Task: estimate the PBEsol result for orthorhombic Ge1 Hf1 O8 Si1 Sn1 in #44 (remark: doubtful: the cell and its end members may not have kept one structure).
Answer: excess enthalpy over a mechanical mixture of Immm HfSn2SiO8 and Immm HfGe2SiO8 6.604 meV/atom